First-principles data

Task: estimate the DFT-PBEsol result for Se₂TbTl (space group #166).
Answer: DOS near EF (about ±0.4 eV) 1.398 states/eV per atom, spin polarization near EF -98.27 % and maximum site-projected spin moment 5.848 μ_B

Q: What does DFT-PBEsol give for Ti4S3O3 (space group C2)?
A: The DOS near EF (about ±0.4 eV) is 0.636 states/eV per atom, the spin polarization near EF is -1.16 %, the Voigt–Reuss–Hill shear modulus is 52.31 GPa, the aggregate Young's modulus Y (VRH) is 135.2 GPa, the Γ-point frequency of the computational cell's topmost phonon branch is 534.2 1/cm and the maximum site-projected spin moment is 0.197 μ_B.

Task: estimate the r2SCAN+SOC result for Al₈Ta₃Y (space group #160) (lattice fixed to that of YZr₃Al₈).
Answer: DOS near EF (about ±0.4 eV) 0.485 states/eV per atom

Task: estimate the optB88-vdW result for Se₈Sn₃Te (space group #166).
Answer: DOS near EF (about ±0.4 eV) 0.180 states/eV per atom

Task: estimate the DFT-PBEsol result for Rh6As3P (space group Fmm2).
Answer: DOS near EF (about ±0.4 eV) 0.582 states/eV per atom and Γ-point frequency of the computational cell's topmost phonon branch 431.4 1/cm

Task: estimate the AM05 result for AlGa₃Ge₄Pt₄ (space group #215).
Answer: DOS near EF (about ±0.4 eV) 0.346 states/eV per atom and mixing enthalpy with respect to F4̄3m PtGaGe and F4̄3m PtAlGe -0.665 meV/atom

Q: What does HSE03+SOC give for Hf2ZrTi3N6 (space group C2/m) (-0.8% uniaxial strain along [100])?
A: The DOS near EF (about ±0.4 eV) is 0.331 states/eV per atom, the strain-induced change in total energy is 0.789 meV/atom and the applied uniaxial stress (σ > 0 for tension) is -3.273 GPa.

Q: What does DFT-PBEsol give for CaZnCdGaAl (space group C2)?
A: The DOS near EF (about ±0.4 eV) is 0.325 states/eV per atom, the Γ-point frequency of the computational cell's topmost phonon branch is 276.8 1/cm and the mixing enthalpy with respect to Imm2 CaZn₂GaAl and Imm2 CaCd₂GaAl is 15.27 meV/atom.

Q: What does DFT (LDA) give for 9R-BaO₃Ru (remark: doubtful: the average over energy may be far from the value at the Fermi level itself, and can even change the other way)?
A: The DOS near EF (about ±0.4 eV) is 0.573 states/eV per atom.

Task: estimate the DFT-PBEsol result for BaGaSi (space group P-6m2).
Answer: DOS near EF (about ±0.4 eV) 0.495 states/eV per atom and Γ-point frequency of the computational cell's topmost phonon branch 351.7 1/cm

Task: estimate the r2SCAN+D3(BJ) result for Si₄Ta₃Te₄Zr (space group #107).
Answer: DOS near EF (about ±0.4 eV) 0.352 states/eV per atom

Task: estimate the DFT-PBEsol result for Au₂CuGa₃Sn₃Zr₃ (space group #2).
Answer: DOS near EF (about ±0.4 eV) 0.406 states/eV per atom

Q: What does hybrid DFT (HSE06) give for CrW3Sb8 (space group P422) (remark: not the ground state)?
A: The DOS near EF (about ±0.4 eV) is 0.354 states/eV per atom, the spin polarization near EF is 7.30 % and the maximum site-projected spin moment is 4.113 μ_B.

Q: What does r2SCAN+rVV10 give for FeMn3Al2 (space group P4/mmm)?
A: The DOS near EF (about ±0.4 eV) is 0.575 states/eV per atom, the spin polarization near EF is -29.71 % and the maximum site-projected spin moment is 3.292 μ_B.

Q: What does DFT-PBEsol give for Cd₃Se₂Sn₃Te₄ (space group #12)?
A: The DOS near EF (about ±0.4 eV) is 0.227 states/eV per atom, the Voigt–Reuss–Hill shear modulus is 20.18 GPa, the aggregate Young's modulus Y (VRH) is 53.73 GPa, the νH is 0.332, the longitudinal wave velocity of the polycrystalline aggregate is 3.411 km s⁻¹ and the polycrystalline transverse sound velocity is 1.712 km s⁻¹.

Q: What does DFT (r2SCAN) give for Au₂Zn (space group #12)?
A: The DOS near EF (about ±0.4 eV) is 0.258 states/eV per atom and the Γ-point frequency of the computational cell's topmost phonon branch is 172.6 1/cm.